With r2SCAN meta-GGA, we obtain for Ba8Zn2In3 [P2/m] a log moment slope with log volume of 1.32 and a hydrostatic bulk modulus of 15.8 GPa. With r2SCAN+rVV10, we obtain for RbCr5Te8 [C2/m] a log moment slope with log volume of 0.37 and a hydrostatic bulk modulus of 39.0 GPa. Calculations on La2FeAl [Cm] with r2SCAN meta-GGA yield a log moment slope with log volume of 0.95 and a hydrostatic bulk modulus of 25.1 GPa. With r2SCAN meta-GGA, we obtain for Fe5Ni3 [Cmmm] a log moment slope with log volume of 0.53 and a hydrostatic bulk modulus of 181 GPa. Calculations on Ba8Au2P [C2/m] with r2SCAN meta-GGA yield a log moment slope with log volume of 0.73 and a hydrostatic bulk modulus of 16.2 GPa. With r2SCAN meta-GGA, we obtain for La3CuAg3 [Imm2] a log moment slope with log volume of 0.21 and a hydrostatic bulk modulus of 50.5 GPa. With r2SCAN meta-GGA, we obtain for Ag2AuF6 [P21/c] a log moment slope with log volume of 0.00 and a hydrostatic bulk modulus of 22.1 GPa. Calculations on delafossite TlYbSe2 with r2SCAN+rVV10 yield a log moment slope with log volume of 0.42 and a hydrostatic bulk modulus of 44.0 GPa. With r2SCAN meta-GGA, we obtain for CaY4Mg5 [P4/mmm] a log moment slope with log volume of 0.48 and a hydrostatic bulk modulus of 39.6 GPa. With r2SCAN meta-GGA, we obtain for Eu7Cl2F12 [P-6] a log moment slope with log volume of 0.01 and a hydrostatic bulk modulus of 72.4 GPa. Calculations on Fe2C2N3H3F5 [C2/c] with r2SCAN meta-GGA yield a log moment slope with log volume of 0.04 and a hydrostatic bulk modulus of 59.8 GPa. With r2SCAN meta-GGA, we obtain for FePt6Zn [P4/mmm] a log moment slope with log volume of 0.82 and a hydrostatic bulk modulus of 241 GPa.